First-principles data

According to LDA (VWN), zinc-blende CdS (+2.25% shear, axes [110] and [001]) has an electron band mass of 0.09 m0. Experiment gives unstrained CdS (P63mc) an electron mass of 0.21 m_e (average weighted mass).
According to r2SCAN, orthorhombic Ag2SiO3 (P212121) (+1.5% biaxial strain parallel to (001), zero out-of-plane strain) has an electron band mass of 0.50 m0.